formula  symmetry  method  result
intermetallic Y₈AgIn₃  P6₃mc  r2SCAN  nearest neighbours (Y–Ag) 2.87 Å; nearest neighbours (Y–In) 3.11 Å; nearest neighbours (Y–Y) 3.44 Å
intermetallic Ti₃InGa₂  P4/mmm  r2SCAN  nearest neighbours (Ti–Ga) 2.76 Å; nearest neighbours (In–In) 2.88 Å
C15H14O4  P-1  r2SCAN+rVV10  nearest neighbours (H–O) 0.98 Å; nearest neighbours (C–H) 1.08 Å; nearest neighbours (C–O) 1.23 Å; nearest neighbours (C–C) 1.38 Å
intermetallic La₅Mg₂In  I4/mmm  r2SCAN  nearest neighbours (La–In) 3.49 Å; nearest neighbours (La–La) 3.49 Å; nearest neighbours (La–Mg) 3.49 Å
LaZr8  I4/mmm  r2SCAN  nearest neighbours (Zr–Zr) 3.11 Å; nearest neighbours (La–Zr) 3.30 Å
KPdNpTe3  P21/m  r2SCAN+rVV10  nearest neighbours (Pd–Te) 2.65 Å; nearest neighbours (Np–Te) 3.05 Å; nearest neighbours (K–Te) 3.50 Å
copper manganese oxide (CuMnO₃)  P1̄  r2SCAN+U  nearest neighbours (Mn–O) 1.87 Å; nearest neighbours (Cu–O) 1.90 Å
yttrium iron silicide (YFe₂Si₃)  Cmcm  r2SCAN  nearest neighbours (Fe–Si) 2.29 Å; nearest neighbours (Y–Si) 2.97 Å